Relaxed structures from a DFT study of interstitial O near the interface of amorphous SiO2 on amorphous InGaZnO4 (model 2)

They can include metastable forms and reference structures, such as a clean host or a free molecule. Learned potentials proposed many of the starting structures, and made any amorphous part.

A periodic cell (Ga20In20O151Si35Zn20, charge -2), relaxed in r2SCAN:
246
Lattice="11 0 0 0 11 0 0 0 26.7144" pbc="T T T"
In 8.15 5.541 0.023
O 3.434 8.982 0.064
In 10.991 9.092 0.118
Zn 9.163 1.25 0.169
O 7.309 1.449 0.184
Zn 10.889 3.644 0.599
O 4.999 1.842 0.736
O 7.063 3.859 0.677
O 6.641 6.863 0.732
O 6.847 9.45 0.914
Zn 6.007 0.204 0.969
O 9.879 10.654 1.026
Ga 2.657 10.502 1.092
Zn 2.604 7.548 1.211
O 9.833 7.907 1.441
Zn 3.304 2.284 1.5
O 3.891 6.237 1.713
O 1.472 9.261 1.818
O 4.34 10.619 1.849
O 9.771 2.541 1.895
O 0.853 4.554 2.049
O 8.95 5.338 2.031
O 1.904 0.995 2.08
Zn 10.75 6.419 2.244
Zn 10.822 0.799 2.31
In 8.519 9.255 2.301
In 7.921 3.361 2.56
In 5.682 6.59 2.592
O 1.486 6.932 2.98
O 3.409 3.279 3.137
In 2.734 5.233 3.161
O 6.654 2.013 3.502
O 7.42 7.615 3.456
In 0.013 3.56 3.65
Ga 1.625 8.647 3.624
Ga 4.619 10.164 3.56
O 8.947 10.823 3.569
O 6.723 5.038 3.676
Ga 8.466 5.979 3.772
O 3.509 8.724 3.851
O 6.409 10.143 3.882
Zn 2.061 0.92 4.138
Zn 4.867 2.426 4.079
O 0.275 1.618 4.178
O 9.142 4.041 4.396
O 10.022 6.701 4.432
O 3.94 0.619 4.512
Ga 7.415 0.624 4.466
O 4.4 6.213 4.457
O 0.963 10.044 4.638
Zn 10.189 0.147 5.071
O 1.502 4.618 5.102
Zn 6.884 8.617 5.145
Ga 5.729 5.134 5.34
Ga 3.679 7.677 5.49
O 1.748 7.767 5.642
O 8.685 1.304 5.694
O 4.593 3.625 5.694
O 5.004 8.99 6.038
Ga 2.755 3.613 6.121
In 0.244 6.287 6.062
O 6.626 6.721 6.183
O 8.25 9.539 6.171
O 6.184 0.951 6.317
O 2.402 1.79 6.335
In 9.028 3.236 6.384
O 7.056 4.222 6.438
In 4.301 0.062 6.532
Ga 1.087 9.464 6.472
O 10.976 10.958 6.93
O 3.952 6.661 7.086
O 9.553 5.296 7.167
Zn 7.873 0.368 7.297
Zn 6.131 2.691 7.263
Ga 7.73 5.78 7.348
O 2.665 9.909 7.311
Ga 0.897 1.458 7.408
O 10.861 2.975 7.439
Zn 5.542 7.74 7.524
O 10.856 8.328 7.507
Ga 9.05 8.823 7.604
O 2.772 4.082 7.909
O 8.041 2.266 8.151
O 1.049 6.087 8.219
Ga 2.939 5.904 8.378
O 8.202 7.391 8.409
O 4.41 0.596 8.63
Zn 10.948 4.509 8.605
O 8.372 10.114 8.832
Zn 3.323 2.465 8.851
O 5.395 3.052 9.022
O 1.638 1.407 9.111
O 7.173 5.238 9.108
O 5.394 8.681 9.129
Ga 0.643 7.791 9.235
In 3.528 9.692 9.189
O 2.555 7.742 9.605
Ga 8.596 2.696 9.813
Ga 8.706 6.162 9.841
Ga 5.63 4.632 9.933
O 4.115 5.705 9.855
Zn 9.847 10.569 10.025
O 0.483 9.546 10.081
O 9.487 4.375 10.174
O 9.932 1.498 10.251
O 10.328 7.043 10.291
In 7.064 8.952 10.279
In 5.282 1.328 10.424
Ga 0.68 1.979 10.537
O 3.674 2.598 10.856
O 1.04 3.777 10.913
O 7.347 2.156 11.12
Ga 3.664 7.07 11.144
O 3.487 10.558 11.093
O 7.87 7.119 11.208
O 6.104 10.61 11.337
O 8.741 9.731 11.553
Ga 2.754 3.889 11.669
O 5.877 4.722 11.779
In 1.564 10.087 11.764
Zn 10.578 4.677 11.911
O 5.266 7.823 11.919
O 0.905 1.073 12.12
O 2.955 5.665 12.266
In 9.656 7.933 12.261
O 2.686 8.245 12.332
In 7.672 0.407 12.418
Zn 6.907 3.373 12.686
In 6.671 6.402 12.78
In 4.408 9.625 12.764
O 10.747 6.276 12.909
Zn 1.448 7.006 13.177
O 0.279 9.05 13.331
O 6.196 1.806 13.511
O 2.644 3.372 13.45
O 10.342 3.448 13.639
O 8.068 4.717 13.556
O 2.426 10.479 13.837
O 8.978 0.716 13.887
In 0.967 2.091 13.887
O 8.143 7.572 13.856
O 5.581 10.441 14.236
In 3.478 5.054 14.268
O 5.287 6.184 14.451
Si 1.124 9.832 14.509
Si 9.171 4.083 14.592
Si 5.617 0.962 14.775
O 0.159 0.039 15.048
O 2.159 6.455 15.094
Si 9.519 10.971 15.177
O 4.163 1.514 15.257
Si 8.145 8.098 15.379
O 8.938 9.491 15.377
O 8.295 3.022 15.462
O 4.01 8.197 15.647
O 1.637 2.452 15.745
Si 5.289 7.207 15.74
O 9.843 5.006 15.774
O 6.582 8.132 15.838
O 1.422 8.874 15.774
O 6.597 1.132 16.076
Si 2.501 7.718 16.062
Si 3.162 2.388 16.152
O 3.881 3.957 16.175
O 9.187 0.78 16.53
Si 7.981 1.849 16.52
O 8.844 7.223 16.526
O 5.09 6.196 16.994
Si 9.381 5.824 17.097
Si 4.641 4.715 17.452
O 2.517 7.436 17.639
O 3.158 1.912 17.686
O 5.909 3.867 17.894
O 8.224 5.054 17.928
O 7.968 2.412 18.034
O 10.541 6.174 18.169
O 0.722 0.761 18.41
Si 7.392 3.819 18.555
O 3.605 4.788 18.66
Si 2.002 1.733 18.798
Si 2.577 7.856 19.2
O 1.389 3.158 19.252
O 9.812 9.775 19.271
O 2.982 9.402 19.414
Si 10.831 0.028 19.57
Si 10.833 6.525 19.734
O 1.145 7.459 19.814
O 2.861 1.018 19.979
O 3.678 6.999 20
O 7.363 3.857 20.16
Si 3.764 5.401 20.163
O 9.952 1.125 20.393
O 0.052 5.099 20.49
O 9.687 7.429 20.452
Si 2.537 10.526 20.512
Si 9.276 8.989 20.641
O 0.942 10.415 20.585
Si 1.208 3.963 20.651
O 5.188 5.091 20.765
O 2.573 4.756 21.024
O 7.69 9.057 21.002
Si 6.503 4.444 21.419
Si 9.425 0.587 21.846
O 0.958 2.828 21.758
O 7.806 0.545 21.93
O 9.837 9.969 21.863
O 3.151 10.322 21.957
O 7.309 5.623 22.138
O 5.644 9.964 22.287
Si 7.236 10.034 22.258
O 6.061 3.282 22.424
O 10.073 1.512 22.991
Si 4.358 10.661 22.971
O 4.646 1.225 23.114
Si 0.476 2.317 23.212
O 9.497 4.949 23.354
O 8.822 7.405 23.398
Si 8.184 5.907 23.475
Si 5.212 2.643 23.648
O 7.806 9.707 23.738
O 1.448 1.33 24.044
O 3.877 3.523 24.012
O 0.469 3.613 24.151
O 0.692 6.214 24.19
Si 8.846 8.658 24.437
O 3.978 10.021 24.387
Si 10.669 4.971 24.452
O 3.076 7.517 24.61
O 7.401 5.593 24.819
O 6.157 2.487 24.934
O 10.257 9.227 24.89
Si 1.887 6.584 25.231
Si 3.979 8.695 25.311
O 5.547 8.293 25.46
Si 3.457 3.851 25.557
Si 1.377 1.424 25.689
O 2.521 5.155 25.677
O 8.133 8.105 25.804
O 10.12 4.935 25.996
O 10.944 1.973 26.23
O 2.515 2.577 26.165
O 1.7 10.958 26.258
O 4.78 3.991 26.419
O 1.225 7.29 26.522
Si 6.07 2.765 26.589
Si 6.712 8.223 26.569

A periodic cell (Ga20In20O151Si35Zn20, charge -1, net moment 1 μB), relaxed in r2SCAN:
246
Lattice="11 0 0 0 11 0 0 0 26.7144" pbc="T T T"
In 8.177 5.554 0.035
O 3.462 9.003 0.097
In 10.976 9.061 0.125
Zn 9.15 1.218 0.226
O 7.235 1.357 0.184
O 4.958 1.804 0.624
Zn 10.856 3.609 0.622
O 7.115 3.792 0.627
O 6.652 6.864 0.747
O 6.814 9.458 0.925
Zn 5.95 0.171 0.96
O 9.85 10.614 1.039
Ga 2.623 10.493 1.095
Zn 2.616 7.544 1.225
O 9.817 7.877 1.448
Zn 3.21 2.279 1.505
O 3.91 6.225 1.693
O 1.461 9.245 1.825
O 9.699 2.486 1.854
O 4.344 10.707 1.854
O 8.941 5.319 2.035
O 1.882 0.964 2.097
O 0.845 4.508 2.063
Zn 10.757 6.402 2.259
In 8.516 9.237 2.323
Zn 10.742 0.761 2.38
In 7.922 3.379 2.598
In 5.68 6.602 2.607
O 1.503 6.916 2.96
O 3.48 3.294 3.07
In 2.752 5.226 3.153
O 6.635 1.984 3.443
O 7.43 7.615 3.463
Ga 1.626 8.628 3.636
Ga 4.634 10.165 3.575
O 8.964 10.83 3.565
In 0.041 3.571 3.711
O 6.728 5.038 3.674
Ga 8.473 5.981 3.781
O 3.527 8.719 3.794
O 6.431 10.143 3.846
Zn 4.867 2.414 4.093
Zn 2.034 0.88 4.178
O 0.252 1.612 4.178
O 9.145 4.033 4.396
O 4.405 6.215 4.441
O 10.051 6.679 4.412
O 3.937 0.612 4.508
Ga 7.412 0.634 4.467
O 0.969 10.046 4.633
Zn 10.167 0.133 5.11
O 1.522 4.617 5.087
Zn 6.896 8.624 5.153
Ga 5.727 5.135 5.344
Ga 3.689 7.681 5.472
O 1.759 7.775 5.603
O 8.678 1.321 5.687
O 4.584 3.627 5.67
O 5.009 8.999 5.997
Ga 2.757 3.614 6.133
In 0.243 6.303 6.084
O 8.282 9.548 6.146
O 6.627 6.725 6.169
O 6.191 0.956 6.29
O 2.389 1.788 6.303
In 9.032 3.246 6.402
O 7.051 4.223 6.432
In 4.306 0.071 6.54
Ga 1.095 9.471 6.473
O 10.986 10.964 6.933
O 3.956 6.665 7.063
O 9.551 5.3 7.152
Zn 7.878 0.377 7.304
Zn 6.146 2.689 7.277
Ga 7.73 5.786 7.345
O 2.681 9.898 7.299
Ga 0.902 1.469 7.413
O 10.882 2.996 7.42
Zn 5.541 7.747 7.512
O 10.863 8.324 7.481
Ga 9.053 8.829 7.601
O 2.785 4.094 7.908
O 8.046 2.27 8.149
O 1.052 6.088 8.199
Ga 2.948 5.924 8.376
O 8.204 7.394 8.391
O 4.415 0.607 8.622
Zn 10.962 4.508 8.629
O 8.373 10.117 8.819
Zn 3.333 2.486 8.867
O 5.4 3.056 9.021
O 1.654 1.42 9.104
O 7.179 5.24 9.098
O 5.403 8.711 9.096
Ga 0.647 7.8 9.231
In 3.529 9.701 9.193
O 2.559 7.738 9.582
Ga 8.598 2.696 9.821
O 4.134 5.724 9.839
Ga 8.708 6.167 9.836
Ga 5.639 4.638 9.933
Zn 9.84 10.57 10.033
O 0.492 9.559 10.059
O 9.947 1.501 10.217
O 9.491 4.378 10.166
O 10.327 7.054 10.272
In 7.051 8.951 10.29
In 5.282 1.334 10.433
Ga 0.687 1.982 10.534
O 3.681 2.613 10.858
O 1.041 3.789 10.887
O 7.351 2.153 11.121
Ga 3.674 7.071 11.143
O 3.485 10.57 11.088
O 7.871 7.121 11.2
O 6.099 10.614 11.329
O 8.736 9.735 11.546
Ga 2.747 3.894 11.673
O 5.89 4.728 11.773
In 1.561 10.094 11.759
Zn 10.579 4.672 11.916
O 5.276 7.839 11.899
O 0.908 1.082 12.116
O 2.966 5.668 12.26
In 9.654 7.937 12.261
O 2.688 8.248 12.311
In 7.651 0.399 12.438
Zn 6.916 3.38 12.687
In 6.675 6.408 12.78
In 4.399 9.63 12.769
O 10.756 6.283 12.889
Zn 1.454 7.012 13.176
O 0.283 9.055 13.319
O 2.626 3.382 13.449
O 6.187 1.82 13.506
O 10.343 3.456 13.633
O 8.074 4.726 13.55
O 8.146 7.58 13.848
O 2.431 10.476 13.827
O 8.982 0.724 13.878
In 0.959 2.092 13.895
O 5.598 10.453 14.218
In 3.474 5.055 14.272
O 5.282 6.194 14.438
Si 1.125 9.836 14.502
Si 9.174 4.093 14.591
Si 5.617 0.971 14.773
O 0.162 0.048 15.034
O 2.16 6.464 15.089
Si 9.521 10.979 15.171
O 4.16 1.509 15.257
Si 8.146 8.106 15.374
O 8.942 9.497 15.367
O 8.297 3.03 15.457
O 4.01 8.207 15.636
O 1.638 2.452 15.749
Si 5.288 7.215 15.731
O 9.848 5.015 15.77
O 6.582 8.139 15.827
O 1.419 8.88 15.767
O 6.601 1.14 16.069
Si 2.502 7.729 16.059
Si 3.163 2.387 16.155
O 3.883 3.957 16.173
O 9.191 0.788 16.523
Si 7.984 1.857 16.515
O 8.844 7.23 16.52
O 5.085 6.202 16.982
Si 9.384 5.833 17.093
Si 4.642 4.722 17.447
O 2.522 7.455 17.636
O 3.161 1.917 17.691
O 5.911 3.878 17.895
O 8.228 5.061 17.924
O 7.97 2.418 18.03
O 10.541 6.184 18.17
O 0.724 0.767 18.418
Si 7.396 3.828 18.548
O 3.607 4.798 18.657
Si 2.004 1.741 18.802
Si 2.575 7.871 19.199
O 1.389 3.165 19.256
O 9.814 9.781 19.278
O 2.979 9.415 19.426
Si 10.831 0.036 19.575
Si 10.834 6.536 19.733
O 1.142 7.475 19.811
O 2.86 1.032 19.99
O 3.673 7.011 20.001
O 7.369 3.869 20.156
Si 3.765 5.414 20.157
O 9.944 1.131 20.396
O 0.061 5.112 20.495
O 9.687 7.433 20.461
Si 2.534 10.54 20.52
Si 1.214 3.975 20.65
Si 9.276 8.993 20.643
O 0.938 10.432 20.602
O 5.195 5.116 20.76
O 2.585 4.758 21.026
O 7.689 9.056 21.009
Si 6.503 4.454 21.405
Si 9.417 0.592 21.846
O 0.959 2.845 21.767
O 7.797 0.548 21.944
O 9.828 9.974 21.871
O 3.148 10.342 21.97
O 7.309 5.61 22.163
O 5.643 9.956 22.306
Si 7.236 10.032 22.262
O 6.039 3.284 22.4
O 10.062 1.522 22.992
Si 4.357 10.654 22.982
O 4.663 1.215 23.163
Si 0.468 2.316 23.206
O 9.497 4.938 23.384
O 8.822 7.395 23.421
Si 8.184 5.898 23.494
Si 5.23 2.645 23.636
O 7.805 9.706 23.747
O 1.433 1.316 24.042
O 3.902 3.513 24.056
O 0.479 3.598 24.174
O 0.71 6.19 24.216
Si 8.847 8.659 24.442
O 3.97 10.019 24.403
Si 10.676 4.955 24.471
O 3.08 7.51 24.648
O 7.4 5.594 24.845
O 6.212 2.534 24.91
O 10.261 9.221 24.898
Si 1.896 6.568 25.256
Si 3.977 8.698 25.329
O 5.544 8.286 25.468
Si 3.417 3.802 25.578
Si 1.328 1.387 25.68
O 2.554 5.143 25.713
O 8.135 8.125 25.823
O 10.133 4.922 26.019
O 10.901 1.944 26.222
O 2.476 2.541 26.185
O 1.667 10.931 26.259
Si 6.128 2.728 26.549
O 4.73 3.864 26.52
O 1.234 7.274 26.546
Si 6.708 8.22 26.573

A periodic cell (Ga20In20O151Si35Zn20, net moment 2 μB), relaxed in r2SCAN:
246
Lattice="11 0 0 0 11 0 0 0 26.7144" pbc="T T T"
In 8.167 5.541 0.015
O 3.46 9 0.105
In 10.981 9.073 0.138
Zn 9.148 1.223 0.237
O 7.241 1.354 0.197
O 4.962 1.8 0.633
Zn 10.853 3.623 0.607
O 7.11 3.79 0.64
O 6.658 6.858 0.752
O 6.838 9.452 0.94
Zn 5.96 0.159 0.958
Ga 2.645 10.491 1.093
O 9.849 10.632 1.106
Zn 2.614 7.546 1.219
Zn 3.221 2.314 1.482
O 9.84 7.902 1.492
O 3.908 6.226 1.695
O 1.452 9.274 1.831
O 9.719 2.498 1.857
O 4.357 10.696 1.854
O 8.947 5.322 2.028
O 1.921 0.976 2.11
O 0.844 4.521 2.059
Zn 10.759 6.381 2.237
Zn 10.876 0.818 2.297
In 8.518 9.242 2.351
In 7.931 3.37 2.599
In 5.688 6.595 2.599
O 1.499 6.929 2.93
O 3.447 3.286 3.089
In 2.75 5.236 3.157
O 6.645 1.992 3.478
O 7.44 7.616 3.47
Ga 1.582 8.635 3.631
Ga 4.626 10.161 3.574
O 8.932 10.848 3.626
In 0.038 3.587 3.709
O 6.734 5.04 3.67
Ga 8.478 5.981 3.773
O 3.478 8.752 3.817
O 6.427 10.127 3.846
O 0.256 1.614 4.149
Zn 4.869 2.436 4.081
Zn 2.072 0.974 4.209
O 9.141 4.009 4.399
O 4.407 6.23 4.431
O 10.066 6.65 4.402
O 3.963 0.616 4.525
Ga 7.358 0.628 4.522
O 0.856 10.031 4.634
Zn 10.182 0.133 5.076
O 1.523 4.636 5.075
Zn 6.899 8.607 5.165
Ga 5.731 5.141 5.338
Ga 3.672 7.69 5.465
O 1.737 7.787 5.585
O 8.735 1.278 5.709
O 4.591 3.636 5.669
O 5.013 8.997 5.989
Ga 2.76 3.643 6.125
In 0.233 6.3 6.098
O 2.362 1.82 6.246
O 6.616 6.716 6.172
O 8.28 9.539 6.159
O 6.255 0.944 6.266
In 9.05 3.266 6.413
O 7.063 4.214 6.415
In 4.347 0.042 6.539
Ga 1.076 9.464 6.475
O 10.979 0.001 6.886
O 3.935 6.675 7.047
O 9.547 5.307 7.149
Zn 7.914 0.359 7.35
Zn 6.154 2.696 7.274
Ga 7.726 5.781 7.346
O 2.667 9.915 7.277
Ga 0.911 1.495 7.397
O 10.889 3.017 7.425
Zn 5.528 7.732 7.517
O 10.854 8.342 7.488
Ga 9.035 8.811 7.623
O 2.784 4.106 7.901
O 8.046 2.262 8.13
O 1.045 6.093 8.19
Ga 2.942 5.943 8.379
O 8.182 7.378 8.395
O 4.429 0.607 8.588
Zn 10.994 4.502 8.681
O 8.368 10.102 8.837
Zn 3.343 2.502 8.859
O 5.399 3.05 9.007
O 1.673 1.42 9.075
O 7.185 5.21 9.088
O 5.393 8.731 9.076
Ga 0.641 7.804 9.239
In 3.511 9.706 9.183
O 2.555 7.735 9.566
Ga 8.599 2.681 9.822
O 4.152 5.74 9.819
Ga 8.704 6.15 9.84
Ga 5.639 4.632 9.932
O 0.489 9.564 10.055
Zn 9.817 10.553 10.081
O 9.962 1.49 10.165
O 9.488 4.363 10.166
O 10.315 7.053 10.259
In 7.012 8.919 10.326
In 5.272 1.326 10.434
Ga 0.696 1.973 10.51
O 3.681 2.623 10.84
O 1.04 3.792 10.837
O 7.348 2.131 11.106
Ga 3.687 7.069 11.139
O 3.479 10.582 11.069
O 7.868 7.096 11.202
O 6.079 10.608 11.326
O 8.708 9.714 11.563
Ga 2.736 3.899 11.661
O 5.891 4.718 11.763
In 1.558 10.095 11.756
Zn 10.579 4.651 11.924
O 5.296 7.85 11.876
O 0.906 1.087 12.097
O 2.976 5.667 12.247
In 9.648 7.921 12.27
O 2.703 8.251 12.295
In 7.608 0.373 12.473
Zn 6.927 3.372 12.676
In 6.675 6.39 12.79
In 4.391 9.632 12.766
O 10.773 6.276 12.867
Zn 1.463 7.018 13.176
O 0.292 9.044 13.308
O 2.602 3.384 13.428
O 6.171 1.83 13.499
O 8.079 4.719 13.536
O 10.344 3.455 13.626
O 8.149 7.561 13.848
O 2.43 10.474 13.813
O 8.986 0.727 13.86
In 0.95 2.081 13.893
O 5.618 10.463 14.193
In 3.46 5.043 14.276
O 5.268 6.192 14.424
Si 1.125 9.832 14.495
Si 9.174 4.092 14.589
Si 5.612 0.978 14.772
O 0.159 0.047 15.012
O 2.158 6.469 15.08
Si 9.516 10.979 15.158
O 4.15 1.497 15.254
O 8.936 9.496 15.339
O 8.299 3.026 15.448
Si 8.145 8.101 15.371
O 4.007 8.209 15.624
O 1.636 2.45 15.739
Si 5.282 7.211 15.722
O 9.842 5.022 15.762
O 6.578 8.132 15.811
O 1.419 8.883 15.762
O 6.599 1.145 16.061
Si 2.502 7.731 16.058
Si 3.157 2.378 16.159
O 3.878 3.947 16.169
O 9.188 0.784 16.51
Si 7.985 1.857 16.512
O 8.846 7.238 16.522
O 5.077 6.195 16.968
Si 9.382 5.836 17.093
Si 4.64 4.715 17.444
O 2.523 7.46 17.634
O 3.152 1.907 17.692
O 5.912 3.872 17.884
O 8.223 5.062 17.916
O 7.974 2.418 18.025
O 10.537 6.183 18.17
O 0.718 0.761 18.427
Si 7.395 3.827 18.543
O 3.61 4.791 18.656
Si 1.999 1.735 18.81
Si 2.575 7.87 19.2
O 1.385 3.16 19.261
O 9.809 9.779 19.293
O 2.979 9.414 19.435
Si 10.828 0.032 19.587
Si 10.832 6.535 19.734
O 1.141 7.472 19.808
O 2.857 1.03 19.997
O 3.674 7.007 19.996
O 7.366 3.87 20.151
Si 3.765 5.41 20.156
O 9.942 1.127 20.412
O 0.057 5.111 20.497
O 9.687 7.429 20.469
Si 2.532 10.538 20.528
O 0.936 10.429 20.614
Si 1.211 3.976 20.65
Si 9.275 8.988 20.655
O 5.19 5.112 20.769
O 2.583 4.757 21.026
O 7.688 9.048 21.028
Si 6.507 4.458 21.402
O 0.956 2.853 21.778
Si 9.416 0.585 21.859
O 9.826 9.967 21.888
O 7.796 0.541 21.967
O 3.147 10.347 21.982
O 7.318 5.619 22.152
O 5.642 9.954 22.325
Si 7.235 10.025 22.277
O 6.056 3.293 22.414
O 10.062 1.516 23.007
Si 4.357 10.659 22.99
O 4.665 1.22 23.176
Si 0.466 2.314 23.209
O 9.498 4.929 23.386
O 8.847 7.389 23.441
Si 8.189 5.897 23.486
Si 5.239 2.65 23.638
O 7.798 9.691 23.767
O 1.433 1.313 24.048
O 3.913 3.523 24.066
O 0.475 3.587 24.196
O 0.715 6.186 24.219
O 3.97 10.027 24.417
Si 10.678 4.952 24.468
Si 8.851 8.657 24.453
O 3.086 7.51 24.661
O 7.392 5.591 24.832
O 6.213 2.539 24.923
O 10.252 9.246 24.928
Si 1.897 6.57 25.26
Si 3.983 8.702 25.334
O 5.55 8.297 25.488
Si 3.414 3.804 25.579
Si 1.328 1.385 25.679
O 2.554 5.146 25.729
O 8.15 8.107 25.84
O 10.13 4.929 26.02
O 10.904 1.929 26.248
O 2.472 2.542 26.19
O 1.66 10.932 26.278
O 4.716 3.85 26.549
Si 6.133 2.719 26.556
O 1.227 7.276 26.55
Si 6.721 8.217 26.582

A periodic cell (Ga20In20O151Si35Zn20, charge +2), relaxed in HSE06:
246
Lattice="11 0 0 0 11 0 0 0 26.7144" pbc="T T T"
O 1.34 7.013 0.006
In 0.002 9.06 0.032
Zn 8.913 1.032 0.084
O 3.508 9.107 0.124
Zn 10.537 3.398 0.547
O 7.153 3.805 0.452
O 6.756 6.846 0.713
Zn 5.807 0.016 0.802
O 6.807 9.387 0.942
O 9.702 10.494 0.947
Ga 2.497 10.591 1.113
Zn 2.764 7.653 1.268
O 9.925 7.779 1.326
O 9.363 2.264 1.635
Zn 0.116 6.283 1.599
Zn 2.14 2.714 1.663
O 4.046 6.329 1.743
O 4.205 0.042 1.768
O 1.466 9.222 1.834
O 0.774 4.239 1.892
O 9.005 5.229 1.966
O 1.554 0.938 2.169
In 8.599 9.132 2.189
Zn 10.491 0.771 2.357
In 7.852 3.396 2.505
In 5.827 6.675 2.58
O 3.374 3.409 2.897
O 1.537 6.841 2.92
O 6.536 1.937 3.2
In 2.962 5.367 3.281
O 7.615 7.61 3.436
Ga 4.568 10.252 3.403
O 9.003 10.805 3.505
O 6.753 5.07 3.604
Ga 1.591 8.59 3.646
Ga 8.579 5.934 3.677
Zn 4.765 2.467 3.803
In 10.982 4.164 3.824
O 3.496 8.816 3.785
O 6.348 10.111 3.785
Ga 7.411 0.601 4.127
O 0.181 2.009 4.072
Zn 1.852 0.866 4.221
O 8.994 3.884 4.317
O 3.91 0.67 4.417
O 10.257 6.222 4.398
O 4.508 6.326 4.458
O 0.908 10.066 4.66
O 1.625 4.69 5.131
Zn 6.954 8.623 5.124
O 10.488 1.682 5.285
Ga 5.785 5.113 5.292
Zn 9.863 10.746 5.332
O 4.568 3.639 5.431
Ga 3.727 7.747 5.481
O 1.773 7.814 5.562
O 7.802 1.187 5.817
O 5.049 9.059 5.995
O 8.568 9.325 5.978
Ga 2.815 3.565 6.085
O 6.672 6.707 6.126
O 2.304 1.741 6.203
In 0.289 6.312 6.231
In 9.023 3.064 6.314
In 4.07 10.989 6.34
O 7.029 4.182 6.424
Ga 1.079 9.453 6.521
O 9.569 5.221 7.079
O 3.944 6.771 7.079
O 10.945 10.848 7.094
Ga 7.792 5.746 7.298
Ga 0.804 1.463 7.381
O 2.678 9.903 7.361
Zn 5.616 7.713 7.5
O 10.912 8.23 7.491
Zn 7.726 0.41 7.583
O 5.516 0.87 7.575
Zn 6.231 2.897 7.594
O 10.77 2.949 7.578
Ga 9.093 8.772 7.619
O 2.965 4.108 7.821
O 8.049 2.287 8.202
O 1.092 6.016 8.245
O 8.229 7.333 8.329
Ga 2.99 5.931 8.375
O 4.596 0.666 8.708
Zn 10.906 4.492 8.703
O 8.355 10.05 8.775
O 1.701 1.47 9.033
Zn 3.294 2.631 9.005
O 5.472 8.757 9.034
O 7.163 5.235 9.053
In 3.587 9.595 9.216
O 5.361 3.102 9.257
Ga 0.659 7.779 9.295
O 2.558 7.723 9.581
O 4.163 5.776 9.842
Ga 8.671 6.168 9.84
Ga 8.648 2.682 9.89
Ga 5.677 4.738 10.029
Zn 9.812 10.533 10.045
O 0.477 9.534 10.084
O 9.986 1.462 10.179
O 9.448 4.387 10.202
O 10.284 7.056 10.245
In 6.949 8.919 10.43
Ga 0.725 1.964 10.505
In 5.265 1.465 10.734
O 1.016 3.791 10.856
O 3.561 2.582 10.965
O 3.483 10.575 11.013
O 7.403 2.152 11.182
Ga 3.675 7.062 11.188
O 7.842 7.102 11.205
O 6.074 10.657 11.357
O 8.683 9.711 11.531
Ga 2.662 3.924 11.749
In 1.559 10.122 11.749
O 5.931 4.755 11.837
O 5.298 7.888 11.861
Zn 10.561 4.662 11.957
O 0.93 1.106 12.106
O 2.985 5.68 12.281
In 9.643 7.937 12.268
O 2.706 8.274 12.292
In 7.629 0.366 12.491
Zn 6.978 3.397 12.764
O 10.778 6.317 12.837
In 6.69 6.424 12.849
In 4.351 9.637 12.791
Zn 1.441 7.079 13.238
O 0.306 9.059 13.304
O 6.097 1.829 13.432
O 2.547 3.453 13.506
O 10.337 3.453 13.626
O 8.103 4.755 13.59
O 8.152 7.61 13.845
O 2.433 10.487 13.784
O 8.964 0.69 13.888
In 0.939 2.095 13.918
O 5.572 10.48 14.18
In 3.45 5.097 14.328
O 5.256 6.253 14.431
Si 1.132 9.861 14.488
Si 9.197 4.091 14.62
Si 5.576 0.994 14.747
O 0.161 0.074 14.991
O 2.166 6.541 15.087
O 4.138 1.545 15.242
Si 9.525 10.961 15.182
O 8.31 3.007 15.432
Si 8.167 8.099 15.391
O 9.002 9.465 15.376
O 4.025 8.261 15.641
Si 5.291 7.257 15.742
O 1.626 2.432 15.761
O 9.889 4.987 15.789
O 6.601 8.156 15.82
O 1.44 8.941 15.763
O 6.599 1.148 15.998
Si 2.52 7.793 16.075
Si 3.149 2.41 16.164
O 3.851 3.991 16.173
O 9.177 0.768 16.52
Si 7.975 1.839 16.493
O 8.847 7.186 16.505
O 5.072 6.226 16.964
Si 9.404 5.808 17.107
Si 4.637 4.749 17.442
O 2.53 7.506 17.639
O 3.179 1.958 17.696
O 5.911 3.894 17.828
O 8.247 5.027 17.914
O 7.934 2.392 17.999
O 10.552 6.168 18.178
O 0.756 0.797 18.417
Si 7.38 3.809 18.506
O 3.632 4.844 18.668
Si 2.025 1.778 18.808
Si 2.558 7.928 19.2
O 9.87 9.784 19.242
O 1.41 3.195 19.275
O 2.965 9.469 19.419
Si 10.852 0.061 19.557
Si 10.851 6.556 19.728
O 1.117 7.545 19.784
O 2.89 1.081 19.991
O 3.631 7.066 20.02
O 7.324 3.829 20.108
Si 3.79 5.478 20.159
O 9.911 1.142 20.334
O 9.683 7.436 20.438
O 0.131 5.161 20.519
Si 2.546 10.596 20.511
Si 9.289 9 20.582
O 0.95 10.519 20.63
Si 1.266 4.01 20.663
O 5.26 5.288 20.716
O 7.699 9.055 20.944
O 2.658 4.756 21.046
Si 6.466 4.442 21.331
Si 9.375 0.599 21.769
O 0.985 2.891 21.796
O 9.807 9.992 21.818
O 7.757 0.539 21.89
O 3.191 10.405 21.949
O 5.793 3.258 22.196
O 7.37 5.439 22.186
Si 7.254 10.006 22.207
O 5.668 9.84 22.32
O 10.015 1.53 22.921
Si 4.398 10.565 22.976
Si 0.438 2.266 23.161
O 4.831 1.075 23.317
O 8.804 7.392 23.343
O 9.619 4.993 23.404
Si 5.24 2.605 23.535
Si 8.248 5.87 23.455
O 7.864 9.727 23.701
O 1.35 1.199 24.001
O 3.879 3.304 24.14
O 0.445 3.46 24.244
O 3.9 9.883 24.348
O 0.942 5.985 24.354
Si 8.88 8.647 24.356
Si 10.765 4.882 24.498
O 6.397 2.797 24.668
O 7.475 5.622 24.823
O 10.327 9.125 24.823
O 3.188 7.337 24.877
Si 2.081 6.308 25.447
Si 3.995 8.657 25.37
O 5.571 8.302 25.488
Si 1.141 1.249 25.611
Si 3.422 3.445 25.673
O 8.18 8.171 25.777
O 2.802 4.91 25.935
O 10.187 4.9 26.042
O 10.697 1.756 26.125
O 2.275 2.363 26.243
Si 6.292 2.772 26.276
O 1.488 10.813 26.274
Si 6.766 8.197 26.529
O 4.698 3.017 26.613
O 6.896 1.296 26.7
In 8.256 5.58 26.684
